DFT results

Within DFT (PBEsol), the (10-10) surface of CoNi (R-3m) (4.9 Å film) is found to have a surface energy per unit area of 2.79 J/m^2.